First-principles data

MgZnO2 [Pmc21] (+3% strain applied along the [100] axis) was studied in DFT-r2SCAN, where its strain energy per atom equals 4.032 meV per atom and its tension-positive uniaxial stress equals 3.623 GPa.